Q: What does HSE06 on r²SCAN geometries give for an O atom (bonded to 3 In; 3.26 Å from the defect) at an O vacancy holding two H (charge +2; as one H on metal and a hydroxyl; the missing O was bonded to 4 In; nearest metals In at 2.1 Å, In at 2.5 Å, In at 2.8 Å, In at 2.9 Å and In at 3.5 Å) in amorphous In2O3 (remark: such values missed their lab check; a learned potential made the glass)?
A: The nuclear quadrupole coupling constant C_Q of ¹⁷O is 4.43 MHz.

Q: What does RPBE//rev-vdW-DF2 give for SiBr₂ adsorbed on C49 TiSi₂(021) with Si termination (a < c < b setting) (remark: the same calculation in rev-vdW-DF2 missed its lab check; some starts fell apart, so it may be short-lived)?
A: The adsorption energy E_ads (negative = bound) is -1.46 eV and the formation energy relative to HBr(g), SiH₄(g) and H₂(g) is -1.60 eV.